First-principles data

When a PtZr$_{2}$Ge$_{2}$(100) slab (C2/m) (8.9 Å thick) is calculated with r2SCAN, the mean NN distance is 2.641 Å, the film thickness t from the outermost nuclear positions is 7.984 Å and the separation of the closest pair of atoms is 2.491 Å.
We ran HSE06 on neutral Ir on the Ag site (site 2 of 3) in Ag$_{5}$IrSc$_{6}$ (C2/m) (36-atom cell, chemical potentials of the pure elements) (remark: doubtful: it includes the strain energy of another functional's geometry) and found that its defect formation energy is -1.95 eV.
When neutral La on the Mg site (next to 4 Ca and 4 La) in LaMg$_{4}$Ca$_{3}$ (P4/mmm) (32-atom cell, chemical potentials of the pure elements) is calculated with optB88-vdW (remark: doubtful: it includes the strain energy of another functional's geometry), the defect formation energy is 0.57 eV.
When a Pd$_{2}$Y$_{7}$S$_{2}$(010) slab (Imm2) (7.4 Å thick) is calculated with HISS, the work function is 3.51 eV.
We ran r2SCAN on a neutral Se vacancy (next to 5 Pb and 1 Sn) in Pb3SnSe4 (I4/mmm) (32-atom cell) and found that its average nearest-neighbor outward relaxation at the defect site is -0.102 Å and its maximum host-atom displacement is 0.450 Å.
We ran r2SCAN+D3(BJ) on the (010) surface of Cu2GeO3 (Cc) (5.3 Å film) and found that its valence band maximum below the vacuum level is 6.27 eV.
When Pt$_{2}$WMoNbSi$_{6}$ (Cm) is calculated with optB88-vdW (remark: doubtful: it includes the strain energy of another functional's geometry), the mixing energy relative to NbMo$_{2}$Pt$_{2}$Si$_{6}$ and NbW$_{2}$Pt$_{2}$Si$_{6}$ in the Cm structure is 0.310 meV/atom.
We ran r2SCAN+rVV10+SOC on the (11-20) surface of Hf2PbC (P63/mmc) (8.3 Å film) (remark: doubtful: it includes the strain energy of another functional's geometry) and found that its surface energy per unit area is 2.19 J/m².
When Mo substituting for Mn in MnAgIn2Te4 (I-42m) (1 in 4) is calculated with PBEsol, the N(E) within ~0.4 eV of E$_{F}$ is 0.399 states/eV per atom, the degree of spin polarisation around E$_{F}$ is -27.84 %, the net spin magnetisation per cell is 13.07 μB and the maximum site-projected spin moment is 4.053 μB.
When Cd substituting for Ag (site 2 of 2) in Ag3SnSe4 (I-42m) (1 in 12) is calculated with r2SCAN, the substitutional energy is -1.53 eV.
We ran r2SCAN on a Zn substitutional on Co (14-fold site) in Al$_{5}$Ni$_{2}$Co$_{2}$Ru (Cm) (1 out of 6) and found that its N(E) within ~0.4 eV of E$_{F}$ is 0.277 states/eV per atom, its degree of spin polarisation around E$_{F}$ is 2.70 %, its net spin magnetisation per cell is 5.206 μB and its maximum site-projected spin moment is 1.086 μB.
When an atomically thin sheet of WNbS$_{3}$Se is calculated with r2SCAN+SOC (remark: doubtful), the work function is 6.00 eV.
When a Zn substitutional on Al (11-fold site) in Al$_{5}$PtMg (P4/mmm) (1 out of 20) is calculated with r2SCAN (remark: doubtful), the substitutional energy is 0.19 eV.
We ran HSE06 on the (110) surface of Ag3Cu2 (I4/mmm) (7.9 Å film) and found that its N(E) within ~0.2 eV of E$_{F}$ is 0.217 states/eV per atom.
When In$_{2}$Zn$_{5}$Te$_{4}$Se$_{4}$ (C2) is calculated with EV93, the calculated band gap is 1.06 eV.
We ran r2SCAN on the (10-10) surface of AuBi (P63/mmc) (7.9 Å film) and found that its work function is 3.88 eV.
We ran HSE06 on InGa5P4As2 (Pm) and found that its calculated widest DOS gap near the Fermi level E$_{F}$ is 1.703 eV and its calculated energy gap between occupied and unoccupied states is 1.703 eV.
We ran LDA on neutral Mo on the Ir site (site 2 of 2) in Ir$_{6}$MoV (P-6m2) (24-atom cell, chemical potentials of the pure elements) (remark: doubtful: it includes the strain energy of another functional's geometry) and found that its defect formation energy is 0.36 eV.
We ran r2SCAN on the (10-10) surface of VMoSi (P-62m) (17.2 Å film) and found that its work function is 4.57 eV.
We ran PBEsol on a Hg substitutional on Zn (site 2 of 2) in Zn$_{4}$Pd$_{5}$Zr (P4/mmm) (1 out of 16) and found that its N(E) within ~0.4 eV of E$_{F}$ is 0.436 states/eV per atom.
We ran MACE-MPA-0+D3(BJ) (machine-learned potential) on Re2SSeTe2 (P-1) and found that its formation energy is -0.33 eV per atom.
When a MnCuSrTe$_{3}$(001) slab (P2$_{1}$/m) (9.0 Å thick) is calculated with PBEsol, the net magnetic moment μ is 0.67 μ_B/atom.
We ran HSE06@PBE on a Te substitutional on Se in wurtzite magnesium selenide (P6$_{3}$mc) (1 out of 18) and found that its calculated widest DOS gap near the Fermi level E$_{F}$ is 3.498 eV and its calculated energy gap between occupied and unoccupied states is 3.498 eV. Experimentally, undoped MgSe (zinc blende, F-43m) has a band gap of 4.05 eV (300 K).
We ran GW (G0W0@PBE) on a neutral vacant Sn site (site 1 of 2) in ZnSn$_{2}$Mg$_{3}$O$_{6}$ (Pm) (24-atom simulation cell) (remark: doubtful) and found that its calculated widest DOS gap near the Fermi level E$_{F}$ is 1.610 eV.